Calculated properties

film of cubic AlP(110) on tetragonal InGaP2(100) [zincblende (110)], coincidence cell 3 / r2SCAN+rVV10 with dielectric-dependent hybrid r2SCAN band edges (remark: this method missed its lab check) / valence offset (film less substrate): -0.92 eV / conduction offset (film less substrate): -0.27 eV
F-43m AlAs(110) on P-4m2 InGaP2(112) [zincblende (110)] / HSE (remark: not checked against measurements) / valence offset (film less substrate): -0.15 eV / conduction offset (film less substrate): 0.04 eV
film of cubic SiGe(110) on tetragonal Ga2AsP(112) [zincblende (110)], coincidence cell 2 / r2SCAN+rVV10 (remark: not checked against measurements) / valence offset (film less substrate): 0.48 eV / conduction offset (film less substrate): -0.23 eV
film of orthorhombic BaPdS2(110) on hexagonal CuScO2(10-10) / r2SCAN+rVV10 with HSE06 band edges / valence offset (film less substrate): 1.01 eV / conduction offset (film less substrate): -1.44 eV
film of trigonal SrMg2As2(0001) on cubic BaO(100) / r2SCAN+rVV10 with HSE06 band edges / valence offset (film less substrate): 2.07 eV / conduction offset (film less substrate): 0.70 eV
film of rhombohedral La4Ti3O12(0001) on hexagonal MoS2(0001) / r2SCAN+rVV10 with HSE06 band edges / valence offset (film less substrate): -0.66 eV / conduction offset (film less substrate): 2.38 eV
film of cubic Ge(110) on tetragonal Ga2AsP(100) [zincblende (110)] / r2SCAN+rVV10 (remark: not checked against measurements) / valence offset (film less substrate): 0.72 eV / conduction offset (film less substrate): -0.31 eV
film of tetragonal ZnSnP2(100) on tetragonal BaWO4(001) / r2SCAN+rVV10 with HSE06 band edges / valence offset (film less substrate): 2.47 eV / conduction offset (film less substrate): -2.03 eV
P63/mmc MoTe2(0001) on P42/mnm ZnF2(100) / r2SCAN+rVV10 with HSE06 band edges / valence offset (film less substrate): 4.97 eV / conduction offset (film less substrate): 0.03 eV
film of rhombohedral Ga2O3(10-11) on monoclinic La2Si2O7(001) / r2SCAN+rVV10 with HSE06 band edges / valence offset (film less substrate): -1.09 eV / conduction offset (film less substrate): -3.41 eV
film of monoclinic Ba3As14(001) on orthorhombic GeS(100) / r2SCAN+rVV10 with HSE06 band edges / valence offset (film less substrate): -1.14 eV / conduction offset (film less substrate): -1.07 eV
film of orthorhombic Ba3P4(010) on tetragonal AlGaAs2(100) [zincblende (110)] / r2SCAN+rVV10 with HSE06 band edges / valence offset (film less substrate): 0.62 eV / conduction offset (film less substrate): -0.06 eV